Compound, Symmetry, Method, Result
Cd2Hg2ZnS5, Cm, MACE-MPA-0 (machine-learned potential), shear modulus (Hill average) 16.84 GPa; Young's modulus (Hill average) 45.61 GPa; Poisson's ratio (Hill average) 0.354; longitudinal speed of sound in a polycrystal 3.649 km/s; transverse speed of sound in a polycrystal 1.734 km/s; elastic Debye temperature 197.9 K
Ru3RhPt, P3m1, PET-MAD-S 1.6 (machine-learned potential), shear modulus (Hill average) 122.2 GPa; Young's modulus (Hill average) 318.6 GPa; elastic constant C11 451.6 GPa; elastic constant C12 189.4 GPa; elastic constant C13 166.2 GPa; elastic constant C33 486.9 GPa
Cs2Ge3Te5, C2/m, DFT (PBEsol), shear modulus (Hill average) 7.24 GPa; Young's modulus (Hill average) 19.22 GPa; Poisson's ratio (Hill average) 0.327; longitudinal speed of sound in a polycrystal 2.373 km/s; transverse speed of sound in a polycrystal 1.202 km/s; elastic Debye temperature 120.2 K
K5PtAuO2, P4/mmm, DFT (PBEsol), shear modulus (Hill average) 12.79 GPa; Young's modulus (Hill average) 32.65 GPa; elastic constant C11 49.21 GPa; elastic constant C12 5.92 GPa